DFT results

With r²SCAN+D3(BJ)-ATM, we obtain for ordered Sr0.25Ca0.75O (No. 221) (+3% biaxial strain in the (001) plane, other dimensions held) a lowest optical phonon at the zone centre (negative if imaginary) of 133.4 cm⁻¹, a mean electronic relative permittivity of 3.510, a long-wavelength refractive index (mean over directions) of 1.874 and a birefringence (extraordinary less ordinary index) of 0.006.
With DFT (r2SCAN), we obtain for Be1 Cd2 O3 (No. 44) (-1.6% biaxial strain in the (001) plane) a lowest optical phonon at the zone centre (negative if imaginary) of 59.66 cm⁻¹.
With Stillinger-Weber (force field), we obtain for Cd4 Hg1 S1 Se4 (No. 160) (+1.6% biaxial strain in the (0001) plane) a lowest optical phonon at the zone centre (negative if imaginary) of 36.67 cm⁻¹.
Calculations on Ag2HgSnS3Se (Cm) with BEEF-vdW yield a lowest optical phonon at the zone centre (negative if imaginary) of 19.74 cm⁻¹.
Calculations on Au1 Cu1 F6 (No. 148) with DFT (r2SCAN) yield a lowest optical phonon at the zone centre (negative if imaginary) of 78.04 cm⁻¹.
With hybrid DFT (HSE06), we obtain for Cs4 Ge1 S6 Si1 (No. 8) (at 2 GPa) a lowest optical phonon at the zone centre (negative if imaginary) of 27.33 cm⁻¹.
With DFT (PBEsol), we obtain for Ba1 Cl3 I1 Sr1 (No. 160) a lowest optical phonon at the zone centre (negative if imaginary) of 43.36 cm⁻¹, a mean electronic relative permittivity of 3.204, a long-wavelength refractive index (mean over directions) of 1.790 and a birefringence (extraordinary less ordinary index) of -0.007.
Calculations on Al1 Cd1 La2 (No. 123) with PET-OMat-S (machine-learned potential) yield a lowest optical phonon at the zone centre (negative if imaginary) of 77.09 cm⁻¹.